DFT results

low-density amorphous structure of InGaZnO$_{4}$ at 4.75 grams per cubic centimetre, O atom (bonded to 2 Ga and 1 Zn; 3.60 Å from the defect) at interstitial H (charge -1; as a hydroxyl; nearest metals Ga at 2.4 Å, Zn at 2.6 Å, In at 2.8 Å, Zn at 3.3 Å and Zn at 3.4 Å) by r²SCAN (remark: not checked against measurements; a learned potential made the glass; metals trap two of the electrons, and in HSE06 such forms are almost never as stable as charge +1; includes a lasting rearrangement of the glass; without the cell's charged background, about 0.2 eV higher per unit of positive charge; with the core hole its sign may differ) => ΔE$_{B}$(O 1s, initial state) with respect to the pristine-film O average -0.12 eV, initial-state chemical shift of the O 1s XPS binding energy from the same atom's defect-free value -0.36 eV